Simulation summary

formula  space group  case  functional  remark  energy difference ΔE with respect to the fluorite structure [meV/atom]
calcium fluoride (CaF2)  No. 225  started as Immm  PBEsol+D3  -  0.000
barium fluoride (BaF2)  No. 194  -  optB88-vdW  -  58.32
cubic SrF2  Fm-3m  started as Pnma  RPA@r2SCAN  doubtful: a label or description may not fit the structure that was computed  -0.03